Simulation summary

compound  space group  theory  result
CaLa2Mg  P4mm  r²SCAN  mean Bader charge (Ca) 1.08 e; mean Bader charge (La) -0.04 e; mean Bader charge (Mg) -1.00 e
Nb2Co5ZnB2  P4/mbm, tetragonal  r²SCAN  energy of formation -0.30 eV/atom